{"compound": "Ag1 Mg1 Pd1 Y1", "space_group": "F-43m, cubic", "method": "MACE-MPA-0 (machine-learned potential)", "lowest optical phonon at the zone centre (negative if imaginary) [cm⁻¹]": 59.63}
{"compound": "HfGaF5", "space_group": "C2/c", "method": "PBEsol", "theoretical widest gap near the Fermi level [eV]": 4.047, "theoretical gap between filled and empty levels [eV]": 4.047}
{"compound": "In1 Sc1 Zr1(10-10) slab", "space_group": "P6₃/mmc, hexagonal", "system": "film thickness 4.3 Å", "method": "PBEsol", "surface energy [J/m2]": 1.53}
{"compound": "ordered Sn₀.₆₂₅Ge₀.₃₇₅O", "space_group": "Pmm2, orthorhombic", "method": "r2SCAN+rVV10", "lattice constant a [Å]": 5.233, "lattice constant b [Å]": 5.241, "lattice constant c [Å]": 9.263}